DFT results

Compound	Symmetry	Theory	Formation energy [eV/atom]
Pd₄Cu₅	C2/m, #12	DFT-PBEsol	-0.09
W₂P₃	C2/m, #12	PET-OMat-S (machine-learned potential)	-0.38